Simulation summary

Formula; Symmetry; Case; Method; Remark; Result
Cd3SeS2; Fdd2; vacancy on the sulfur sublattice (V_S), site at 0 0 0.13, multiplicity 8, Wyckoff letter a; HSE06; further charges may be stable; "transition level above valence band (+2/0) 1.24 eV; transition level below conduction band (+2/0) 0.65 eV"
spherocobaltite (cobalt(II) carbonate); -; (01-18) surface plane, terminated by O over CoCO, from the bulk band edges; r2SCAN+U; -; electron affinity 3.67 eV
AuPO4; C2/c; (110) surface, ending in half a plane of O over O, O, P, Au, P, O, O, 2 O and Au and, on the other side, ending in half a plane of O over Au, 2 O and O; r2SCAN; -; "mean surface energy 1.15 J/m²; mean tensile surface stress averaged over directions -0.6 N/m"
KPt2S3; R-3m; O on S's site, in the growth that favours it most; r2SCAN with HSE06 band edges; -; "formation energy with Fermi level at valence band top (charge 0) 1.76 eV; formation energy with Fermi level at valence band top (charge -1) 3.84 eV; formation energy with Fermi level at valence band top (charge -2) 6.10 eV"
LaCrS3; Pnma; (0 0 1) surface plane, terminated by S over La; r2SCAN; -; surface energy 0.85 J/m2
cubic Sc2O3; Ia-3; Si on Sc's site; r2SCAN; -; "metastable transition level above valence band (+1/0) 4.43 eV; metastable transition level above valence band (0/-1) 4.19 eV"
Sr2Cu3; Cmcm; (0 1 0) surface plane, terminated by Sr over Cu; r2SCAN; -; surface energy 0.35 J/m2
hexagonal molybdenum disilicide; -; (10-11) surface plane, terminated by half a layer of Si over Si; r2SCAN; -; surface energy 2.14 J/m2
Ba3Si2B6O16; P-1; (121) surface, ending in O over O and SiB2O5, from the bulk band edges; HSE06; -; ionization energy 7.61 eV
Ca3Al2Si3O12; Ia-3d; lithium substitutional on calcium (Li_Ca); HSE06; further charges may be stable; "transition level above valence band (0/-1) 0.97 eV; transition level below conduction band (0/-1) 6.10 eV"
gamma-tin(IV) nitride; -; (1 1 1) surface plane, terminated by half a layer of Sn over Sn and 3 N, from the bulk band edges; HSE06; -; electron affinity 4.40 eV
BaZnPF; P4/nmm; vacancy on the fluorine sublattice (V_F); HSE06; -; "transition level above valence band (+1/0) 1.21 eV; transition level below conduction band (+1/0) 0.01 eV"